First-principles data

amorphous Ga-Zn oxide (Ga:Zn = 2:1), O atom (bonded to 2 Ga and 2 Zn; to 1 Ga and 2 Zn without the defect; 3.81 Å from the defect) at an O vacancy (charge 0; the missing O was bonded to 2 Ga and 2 Zn; nearest metals Zn at 2.1 Å, Ga at 2.2 Å, Ga at 2.2 Å, Zn at 2.3 Å and Ga at 3.5 Å) | r2SCAN (remark: such values missed their lab check; a learned potential made the glass) | quadrupole coupling C_Q of ¹⁷O -3.04 MHz | field-gradient asymmetry η 0.27